Computed values

Q: What does DFT (r2SCAN) give for a (01-12)-oriented surface of rhombohedral potassium lead molybdenum sulfide (KPb12MoS14) [R-3]?
A: The surface energy is 0.3 J/m².

Q: What does DFT (r2SCAN) give for CdZn2O3 [Cmc21]?
A: The volume is 13 Å³ per atom.